Simulation summary

| Crystal | Symmetry | Method | Transverse speed of sound in a polycrystal [km/s] | Elastic Debye temperature [K] |
|---|---|---|---|---|
| Zn2Hg2SeTe2S | P1 | Stillinger-Weber (force field) | 1.815 | 201.5 |